DFT results

C24H40N2O12 (space group P-1, triclinic) was studied in r2SCAN+rVV10, where its energy above hull equals 150 meV/atom, its cohesive energy equals 4.55 eV/atom and its density equals 1.41 g/cm³.